{"formula": "FePt3", "sg": "P4/mmm", "xc": "PBEsol+DMFT", "largest lasting magnetic moment of any d shell in the paramagnetic regime [μ_B]": 2.871, "max. d-shell μ_inst [μ_B]": 3.020}
{"formula": "Hf3Co2Ga4", "sg": "P3", "case": "neutral missing Co atom (v_Co) (next to 6 Ga and 3 Hf), 27-atom cell, from the pure elements", "xc": "r2SCAN", "formation enthalpy [eV]": 1.35}
{"formula": "PbSn2SSe2", "sg": "I4/mmm", "xc": "PBEsol", "formation energy from the elements [eV/atom]": -0.48}
{"formula": "CsRbTlSb", "sg": "Imm2", "xc": "HSE06", "average volume per atom [Å³/atom]": 44.7}
{"formula": "MgTiPd", "sg": "P4/nmm", "case": "neutral Pd antisite on the Ti site (Pd_Ti), 54-atom cell", "xc": "HSE06", "DOS within ~0.4 eV of E_F [states/eV per atom]": 0.402}
{"formula": "ordered W0.75Mo0.25", "sg": "C2/m", "case": "neutral missing W atom (v_W) (site 2 of 3), 32-atom cell, Mo-rich", "xc": "MACE-MPA-0 (machine-learned potential)", "formation enthalpy [eV]": 3.37}
{"formula": "Mo6Ag", "sg": "Fmmm", "case": "(010) surface, 4.4 Å film", "xc": "r2SCAN+D3(BJ)-ATM", "DOS within ~0.2 eV of E_F [states/eV per atom]": 0.907}
{"formula": "CuGaOS", "sg": "P2_1/c", "xc": "HSE06", "theoretical energy gap [eV]": 1.17}